Computed values

| formula | space group | theory | result |
|---|---|---|---|
| Sr$_{2}$GaBi$_{4}$ | I4/mmm | r2SCAN+rVV10 | partial DOS of Sr 4d states at E$_{F}$ per eV and Sr atom 0.20; partial DOS of Ga 4s states at E$_{F}$ per eV and Ga atom 0.026; partial DOS of Ga 4p states at E$_{F}$ per eV and Ga atom 0.20; partial DOS of Bi 6s states at E$_{F}$ per eV and Bi atom 0.028; partial DOS of Bi 6p states at E$_{F}$ per eV and Bi atom 0.41 |
| Rb$_{2}$KInF$_{6}$ | I4/m | r2SCAN | electron band mass 0.58 m_0 |